Calculated properties

r2SCAN+rVV10 run on fluorosilicate glass (SiOF) with 7% F (modelled as Si36F8O68), reaction Si-O + H2S → Si-SH + H-O of one molecule with one Si-O bond, at one 1.61 Å bond picked as typical, with the attacked Si bonded to 4 O, and the leaving O to 2 Si at an angle of 168° to the bond (remark: the glass is a bond-switching model) finished: zero-point correction to the energy of the molecule beside the bond before it reacts (relative to the free gas and the empty glass) = 0.10 eV, zero-point correction to the reaction energy (from the free gas and the empty glass) = 0.14 eV
r2SCAN+rVV10 run on amorphous La2O3, reaction La-O + NH3 → La-NH2 + H-O of one molecule with one La-O bond, at one 2.46 Å bond picked as typical, with the attacked La bonded to 7 O, and the leaving O to 4 La at angles of 104°, 106° and 135° to the bond (remark: a learned potential made the glass; other bonds change too; includes a lasting rearrangement of the glass) finished: zero-point correction to the energy of the molecule beside the bond before it reacts (relative to the free gas and the empty glass) = 0.09 eV
r2SCAN+rVV10 run on hydrogenated amorphous silicon (a-Si:H) containing 10% hydrogen (H12Si108 supercell), reaction Si-Si + HCl → Si-Cl + H-Si of one molecule with one Si-Si bond, at one 2.29 Å bond picked for a low transition state, with the attacked Si bonded to 4 Si, and the leaving Si to 4 Si at angles of 62°, 111° and 138° to the bond (remark: a learned potential made the glass; some cells of the glass have a lower form) finished: zero-point correction to the energy of the molecule beside the bond before it reacts (relative to the free gas and the empty glass) = 0.03 eV
r2SCAN+rVV10 run on organosilicate glass (SiCOH) with 25% of the bridging O atoms replaced by CH2 (Si32C16O48H32 supercell), reaction Si-C + H2S → Si-SH + H-C of one molecule with one Si-C bond, at one 1.87 Å bond picked for a low transition state, with the attacked Si bonded to 2 O and 2 C, and the leaving C to 2 H and 2 Si at angles of 109°, 110° and 111° to the bond (remark: the glass is a bond-switching model) finished: zero-point correction to the energy of the molecule beside the bond before it reacts (relative to the free gas and the empty glass) = 0.06 eV, zero-point correction to the transition-state energy (relative to the free gas and the empty glass) = 0.02 eV, zero-point correction to the reaction energy (from the free gas and the empty glass) = 0.17 eV
r2SCAN+rVV10 run on amorphous GeSe, reaction Ge-Se + H2O → Ge-OH + H-Se of one molecule with one Ge-Se bond, at one 2.37 Å bond picked as typical, with the attacked Ge bonded to 2 Se and 2 Ge, and the leaving Se to 2 Ge at an angle of 107° to the bond (remark: a learned potential made the glass; other bonds change too) finished: zero-point correction to the energy of the molecule beside the bond before it reacts (relative to the free gas and the empty glass) = 0.06 eV
r2SCAN+rVV10 run on borophosphosilicate glass with three B and two P to 14 Si (modelled as Si28B6P4O75), reaction P-O + CH3OH → P-OCH3 + H-O of one molecule with one P-O bond, at one 1.56 Å bond picked for a low transition state, with the attacked P bonded to 4 O, and the leaving O to 1 P and 1 Si at an angle of 147° to the bond (remark: the glass is a bond-switching model) finished: zero-point correction to the energy of the molecule beside the bond before it reacts (relative to the free gas and the empty glass) = 0.05 eV, zero-point correction to the reaction energy (from the free gas and the empty glass) = 0.06 eV
r2SCAN+rVV10 run on H-free amorphous silicon oxycarbide with 9 at.% C (Si42C10O64 model), reaction Si-C + HCl → Si-Cl + H-C of one molecule with one Si-C bond, at one 1.88 Å bond picked for a low product, with the attacked Si bonded to 3 O and 1 C, and the leaving C to 4 Si at angles of 108°, 110° and 128° to the bond (remark: the glass is a bond-switching model) finished: zero-point correction to the energy of the molecule beside the bond before it reacts (relative to the free gas and the empty glass) = 0.04 eV, zero-point correction to the reaction energy (from the free gas and the empty glass) = 0.17 eV
r2SCAN+rVV10 run on Al2SiO5 in non-crystalline form, reaction Al-O + HCl → Al-Cl + H-O of one molecule with one Al-O bond, at one 1.92 Å bond picked for a low transition state, with the attacked Al bonded to 5 O, and the leaving O to 3 Al at angles of 124° and 127° to the bond (remark: a learned potential made the glass) finished: zero-point correction to the energy of the molecule beside the bond before it reacts (relative to the free gas and the empty glass) = 0.06 eV, zero-point correction to the transition-state energy (relative to the free gas and the empty glass) = 0.03 eV, zero-point correction to the reaction energy (from the free gas and the empty glass) = 0.16 eV